Computed values

At the optB88-vdW level, the (010) facet of Cd2Hg2ZnS5 (space group Cm, no. 8) (thickness t = 6.1 Å) (remark: doubtful: it includes the strain energy of another functional's geometry) shows a γ_surf of 0.51 J/m2.